Within PBEsol, AlSc3Ba6O12 (Amm2) is found to have an energy of mixing from Ba3Al2O6 and Ba3Sc2O6 in the I4/mmm structure of -1.143 meV/atom.
Al3ScBa6O12 (Amm2) was studied in SevenNet-0 (machine-learned potential) (remark: doubtful: the cell and its end members may not have kept one structure), where its energy of mixing from Ba3Al2O6 and Ba3Sc2O6 in the I4/mmm structure equals -0.515 meV/atom.